Computed values

crystal & case & functional & remark & result \\
\hline
amorphous SiO2 with 4.1 OH/nm² & reaction O-H* + Mo(NtBu)2(NMe2)2 → O-Mo(NtBu)2(NMe2)* + HNMe2 (Mo(NtBu)2(NMe2)2 = bis(tert-butylimido)bis(dimethylamido)molybdenum) at a full inhibitor layer of bis(dimethylamino)dimethylsilane (bound by SiMe2(NMe2)2 + H* → SiC4H12N* + C2H7N; 2.1 per nm²), A = 1.45 nm², P = 10 Pa & transition-state theory on HSE06-D3(BJ)//r2SCAN+rVV10 & not checked against measurements; from a constrained structure, not a true saddle; one patch of a glass that a learned potential made; the slab has a lower form; with estimated vibrations & log10 of the net rate per site in s⁻¹, ignoring competing reactions (150 °C) -10.7; log10 of the net rate per site in s⁻¹, ignoring competing reactions (250 °C) -10.2; log10 of the net rate per site in s⁻¹, ignoring competing reactions (350 °C) -9.8 \\
amorphous Ta2O5 with 4.7 OH/nm² & reaction Ru(acac)3 → Ru(acac)2* + acac* (Ru(acac)3 = tris(acetylacetonato)ruthenium), A = 1.27 nm², P = 10 Pa & transition-state theory on HSE06-D3(BJ)//r2SCAN+rVV10 & r2SCAN+rVV10 missed its lab check on sticking probabilities; a lower path may exist; crowded by its periodic images; one patch of a glass that a learned potential made; other bonds change too; the saddle may be that of another motion; the slab has a lower form; with estimated vibrations & log10 of the rate constant of the reaction from the adsorbed state in s⁻¹ (250 °C) -7.8 \\